Computed values

crystal  space group  theory  remark  E_mix (ref. V3Ag2 and Hf3Ag2, both I4/mmm) [meV atom⁻¹]
Ag4Hf5V  Cmmm  MACE-MPA-0 (machine-learned potential)  doubtful: the cell and its end members may not have kept one structure  11.12